First-principles data

r2SCAN+rVV10 gives a shorted capacitor of polar (Pca21) Hf0.5Zr0.5O2 (111) between Ru(0001) electrodes (6 cation planes thick, ordered alloy, at +1% biaxial strain, hcp Ru strained to fit the film, abrupt single-domain model, polarization counted from cubic fluorite, at the interface that the polarization points toward) (remark: not checked against measurements) an areal number density of film O to electrode Ru contacts of 6.5 per nm², a shortest O(film)–Ru(electrode) distance of 2.04 Å, an average contact length d_avg from oxygen in the film to ruthenium in the electrode of 2.08 Å, an areal number density of film Zr to electrode Ru contacts of 17.3 per nm², a shortest Zr(film)–Ru(electrode) distance of 2.94 Å and an average contact length d_avg from zirconium in the film to ruthenium in the electrode of 3.39 Å.

r2SCAN+rVV10 predicts that a shorted capacitor of tetragonal (P4mm) BaTiO3 (001) between RuO2-ended SrRuO3(001) electrodes (17 cation planes thick, ending in BaO, at -2% biaxial strain, cubic perovskite SrRuO3 strained to fit the film, abrupt single-domain model, at the interface that the polarization points away from) (remark: not checked against measurements) has an areal number density of film O to electrode Ru contacts of 6.6 per nm², a shortest O(film)–Ru(electrode) distance of 1.97 Å, an average contact length d_avg from oxygen in the film to ruthenium in the electrode of 1.97 Å, an areal number density of film Ba to electrode O contacts of 26.5 per nm², a shortest Ba(film)–O(electrode) distance of 2.91 Å and an average contact length d_avg from barium in the film to oxygen in the electrode of 2.91 Å.

r2SCAN+rVV10 predicts that a short-circuited SrRuO3/PbTiO3/SrRuO3 (001) capacitor with a tetragonal P4mm film and RuO2-terminated electrodes (17 cation planes thick, ending in PbO, at -1% biaxial strain, cubic perovskite SrRuO3 strained to fit the film, abrupt single-domain model, at the interface that the polarization points toward) (remark: not checked against measurements) has an areal number density of film O to electrode Ru contacts of 6.8 per nm², a shortest O(film)–Ru(electrode) distance of 2.17 Å, an average contact length d_avg from oxygen in the film to ruthenium in the electrode of 2.17 Å, an areal number density of film Pb to electrode O contacts of 27.1 per nm², a shortest Pb(film)–O(electrode) distance of 2.53 Å and an average contact length d_avg from lead in the film to oxygen in the electrode of 2.53 Å.